DFT results

amorphous SiO2 with 4.1 OH per nm², reaction Ru(dmbd)(CO)3 → Ru(dmbd)(CO)2* + CO (Ru(dmbd)(CO)3 = tricarbonyl(2,3-dimethylbutadiene)ruthenium) at a full inhibitor layer of butylphosphonic acid (bound by BuPO3H2 + OH* → PC4H10O3* + H2O; 3.4 per nm²), less one molecule per cell,, 1.45 nm² cell, gas at 10 Pa; transition-state theory on rev-vdW-DF2//r²SCAN+rVV10 (remark: not checked against measurements; a spectator ligand has slipped on or left its metal; from a constrained structure, not a true saddle; one patch of a glass that a learned potential made; the constraint may raise the top; the slab has a lower form; the true top may be higher; with estimated vibrations); base-10 logarithm of the per-site net rate in s⁻¹ at 150 °C, assuming no competing reactions -30.3; base-10 logarithm of the per-site net rate in s⁻¹ at 250 °C, assuming no competing reactions -24.7; base-10 logarithm of the per-site net rate in s⁻¹ at 350 °C, assuming no competing reactions -20.8